According to DFT-HSE06, Pb2AuI7 (P-1) has a calculated energy band gap of 1.41 eV.